Calculated properties

Task: estimate the SevenNet-0+D3(BJ) (machine-learned potential) result for orthorhombic CsAg₂Cl₃ [Immm, orthorhombic] (remark: without LO-TO splitting).
Answer: highest-frequency Γ mode without LO–TO splitting 210 cm^-1

Task: estimate the r2SCAN meta-GGA result for monoclinic BiInS₃ [P2₁/m, monoclinic] (+1.6% (010) biaxial strain, out-of-plane dimension fixed) (remark: without LO-TO splitting).
Answer: highest-frequency Γ mode without LO–TO splitting 289 cm^-1

Task: estimate the DFT-LDA result for NiAs-type ScTe [P6₃/mmc, hexagonal] (+1% [11̄00] uniaxial strain) (remark: without LO-TO splitting).
Answer: highest-frequency Γ mode without LO–TO splitting 237 cm^-1

Task: estimate the WC result for Pd5Pt [P4/mmm] (remark: without LO-TO splitting).
Answer: highest-frequency Γ mode without LO–TO splitting 232 cm^-1

Q: What does PET-OMat-S (machine-learned potential) give for tetragonal TiCu₄Al₃ [I4/mmm, tetragonal] (remark: without LO-TO splitting)?
A: The highest-frequency Γ mode without LO–TO splitting is 323 cm^-1.

Task: estimate the r2SCAN+rVV10 result for rhombohedral WV₂S₆ [R3̄, rhombohedral] (remark: without LO-TO splitting).
Answer: highest-frequency Γ mode without LO–TO splitting 442 cm^-1

Task: estimate the MACE-MPA-0 (machine-learned potential) result for tetragonal LaIrGa₅ [P4/mmm, tetragonal] (remark: without LO-TO splitting).
Answer: highest-frequency Γ mode without LO–TO splitting 216 cm^-1

Q: What does DFT (PBEsol) give for orthorhombic Cr₅Pb [Cmmm, orthorhombic] (at the lattice parameters of V₅Pb) (remark: doubtful; without LO-TO splitting)?
A: The highest-frequency Γ mode without LO–TO splitting is 281 cm^-1.

Q: What does PET-OMat-S (machine-learned potential) give for trigonal ordered Zr₁.₅Ti₀.₅BiSb [P3m1, trigonal] (remark: without LO-TO splitting)?
A: The highest-frequency Γ mode without LO–TO splitting is 227 cm^-1.

Task: estimate the DFT (PBEsol) result for trigonal Cs₂HfBr₆ [P3̄m1, trigonal] (remark: without LO-TO splitting).
Answer: highest-frequency Γ mode without LO–TO splitting 198 cm^-1

Q: What does DFT (PBEsol) give for LaGaSe2 [P21] (at 2 GPa) (remark: without LO-TO splitting)?
A: The highest-frequency Γ mode without LO–TO splitting is 228 cm^-1.

Task: estimate the PET-OMat-S (machine-learned potential) result for tetragonal LaAuAlSi₂ [I4mm, tetragonal] (remark: without LO-TO splitting).
Answer: highest-frequency Γ mode without LO–TO splitting 350 cm^-1